Q: What does rev-vdW-DF2 give for the reaction Mo(N(CH3)2)4* → Mo(N(CH3)2)3* + N(CH3)2* on Mo(321) precovered with 3.0 N(CH3)2 per nm² (1.67 nm² cell)?
A: The Mo-N bond length in the transition state (breaking bond) is 2.74 Å, the absolute value of the transition-state imaginary frequency, frozen slab is 207 cm^-1, the net charge on the adsorbate at the saddle point (Bader partitioning) is -1.01 e and the E_ZPE(TS) − E_ZPE(IS) is -0.02 eV.